Simulation summary

tetragonal AgAlSiSe₄ (space group I4̄, tetragonal)
functional: r2SCAN+rVV10
energy of formation: -0.62 eV/atom

orthorhombic Ge₂N₃H (space group Cmc2₁, orthorhombic)
functional: derived from a search for surface states (r2SCAN)
share of the crystal's semilocal gap that the face keeps: 84 %

Ca16BiMo15O48 (space group P1)
functional: r2SCAN+U
shear modulus: 74 GPa
Young's modulus: 194 GPa

orthorhombic dicalcium germanide (space group Pnma, orthorhombic)
functional: QSGW with the vertex
band gap by QSGW with the vertex: 0.94 eV
least direct gap by QSGW with the vertex: 0.94 eV

hexagonal SmMn₆Sn₆ (space group P6/mmm, hexagonal)
functional: r2SCAN meta-GGA
energy of formation: -0.20 eV/atom

tetragonal BaPt₄In₄ (space group P4₂/nmc, tetragonal)
functional: r2SCAN meta-GGA
density: 11.13 g/cm³
energy above competing phases: 26 meV/atom
cohesive energy: 4.50 eV/atom
states at Fermi level: 0.49 per eV per atom

orthorhombic LaPrS₃ (space group Pnma, orthorhombic), (100) face
functional: HSE06, as a correction to r2SCAN
remark: 4f levels left out
electron affinity by HSE06: 4.76 eV
ionisation energy by HSE06 at the most stable face: 6.41 eV

Mg4HgS5 (space group R3m), (11-20) surface
functional: r2SCAN meta-GGA
ionization energy: 6.01 eV

orthorhombic Sc₂BiTe (space group Pbcm, orthorhombic)
functional: DFT (PBEsol)
net moment: 0.00 μB/atom

Zr4TiSiSb2 (space group I4/mcm)
functional: DFT (PBEsol)
theoretical band gap: 0.00 eV

tetragonal Sc₂Fe (space group I4/mmm, tetragonal)
functional: r2SCAN meta-GGA
remark: the magnetic order is undecided
net moment: 0.00 μB/atom

rhombohedral sodium dizirconium tris(phosphate) (space group R3̄c, rhombohedral)
functional: r2SCAN+rVV10
elongation of the equilibrium shape: 1
flatness of the equilibrium shape: 1.068
share of the equilibrium shape on its main form of face: 75 %
mean surface energy of the equilibrium shape: 1.00 J/m²
formation energy of a 5 nm particle: -2.849 eV per atom
sphericity of the equilibrium shape: 0.87

rhombohedral Sr₂Mg₁₆In (space group R3m, rhombohedral)
functional: r2SCAN meta-GGA
volume: 25.6 Å³/atom

tetragonal KIn₂Bi₃ (space group P4̄2₁m, tetragonal), (101) face
functional: r2SCAN meta-GGA
remark: on (101), next to Bi and K
barrier to splitting adsorbed H2O in r2SCAN: 1.19 eV
barrier to splitting gaseous H2O in r2SCAN: 0.63 eV
energy of H2O's fragments side by side in r2SCAN: 0.44 eV
transition-state energy for splitting H2O in r2SCAN: 0.632 eV

trigonal magnesium ditantalate (space group P321, trigonal), (101̄0) face
functional: r2SCAN meta-GGA
ionization energy: 7.91 eV

tetragonal ScTi₂Al₅ (space group I4/mmm, tetragonal)
functional: r2SCAN meta-GGA
root-mean-square Fermi velocity: 3.86 10⁵ m/s
plasma frequency along a: 3.83 eV
plasma frequency along b: 3.83 eV
plasma frequency along c: 3.06 eV